Calculations on ZrPS (P4/nmm, no. 129) with DFT (r2SCAN) yield an average QTAIM charge of Zr of 1.93 e, an average QTAIM charge of P of -0.73 e and an average QTAIM charge of S of -1.20 e.

With r²SCAN+rVV10, we obtain for PtLa₆As₂ (P-62m, no. 189) an average QTAIM charge of La of 0.95 e, an average QTAIM charge of Pt of -2.14 e and an average QTAIM charge of As of -1.78 e.

With DFT (r2SCAN), we obtain for SnNi₄Ca₂As₃ (P-4m2, no. 115) an average QTAIM charge of Ca of 1.41 e, an average QTAIM charge of Ni of -0.22 e, an average QTAIM charge of Sn of 0.22 e and an average QTAIM charge of As of -0.71 e.

Calculations on HfCuCa₂Se₅ (Cmc2₁, no. 36) with DFT (r2SCAN) yield an average QTAIM charge of Ca of 1.52 e, an average QTAIM charge of Cu of 0.40 e, an average QTAIM charge of Hf of 2.09 e and an average QTAIM charge of Se of -1.11 e.

Calculations on Al₂Sc₅Sb (I4/mcm, no. 140) with DFT (r2SCAN) yield an average QTAIM charge of Sc of 1.21 e, an average QTAIM charge of Al of -1.99 e and an average QTAIM charge of Sb of -2.10 e.

With r²SCAN+U+rVV10, we obtain for WH2Br6 (C2/c) an average QTAIM charge of W of 1.81 e, an average QTAIM charge of H of 0.19 e and an average QTAIM charge of Br of -0.37 e.

With DFT (r2SCAN), we obtain for AlPtZrLi (F-43m, no. 216) an average QTAIM charge of Li of 0.83 e, an average QTAIM charge of Zr of 1.55 e, an average QTAIM charge of Pt of -3.55 e and an average QTAIM charge of Al of 1.17 e.

Calculations on Ni₅Sc (Cmmm, no. 65) with DFT (r2SCAN) yield an average QTAIM charge of Sc of 1.51 e and an average QTAIM charge of Ni of -0.30 e.